DFT results

RbHS3 [P21] / r²SCAN+rVV10 shifted to the HSE06 gap / E_onset (direct absorption, α = 1/μm) 3.01 eV / computed absorption onset relative to the band gap 0.02 eV / E_onset (direct absorption, α = 10/μm) 3.27 eV / coefficient of direct absorption for 589 nm light 0.00 per μm / maximum theoretical PV efficiency for a 0.5-micrometer-thick absorber (direct absorption only) 4.3 %
Rb2NaScI6 [Fm-3m] / r²SCAN+rVV10 shifted to the HSE06 gap / E_onset (direct absorption, α = 10/μm) 3.77 eV / coefficient of direct absorption for 589 nm light 0.00 per μm / maximum theoretical PV efficiency for a 0.5-micrometer-thick absorber (direct absorption only) 1.4 %